Simulation summary

At the DFT-r2SCAN level, SrMg₂Zn₂O₅ (C2/m) shows an average distance from Mg to its 5 nearest neighbors of 2.141 Å and an average distance from Zn to its 5 nearest neighbors of 2.091 Å. According to DFT-r2SCAN, SrMg₄O₅ (C2/m) has an average distance from Mg to its 5 nearest neighbors of 2.110 Å. According to DFT-r2SCAN, SrMgZn₃O₅ (Cm) has an average distance from Mg to its 5 nearest neighbors of 2.143 Å and an average distance from Zn to its 5 nearest neighbors of 2.120 Å.